First-principles data

TASK run on Si-site Ga near the a-SiO2/a-InGaZnO4 interface, 0.1 Å from interface 1 in a-SiO2, coordinated by 4 O (remark: one site in one model; shallow levels aren't counted) finished: stable charge state q at EF = EV (amorphous InGaZnO4) = 0.00 e, stable charge state at the CBM of amorphous InGaZnO4 = -1 e
LAK on r²SCAN+rVV10 geometries run on R3m γ-InSe with 3.12% Cl_Se (Cl concentration 5.3×10²⁰ cm⁻³), layered bulk, periodic neutral impurities, site with 3 In neighbors in the layer's upper half (z), cell held at the host r2SCAN+rVV10 lattice, SOC neglected (remark: not checked against measurements) finished: Fermi level relative to the conduction band minimum in the rigid-band model of the undoped host with the same number of electrons = 0.649 eV, g(EF) of the undoped host in the rigid-band model at equal electron concentration = 5.2e+21 per eV per cm³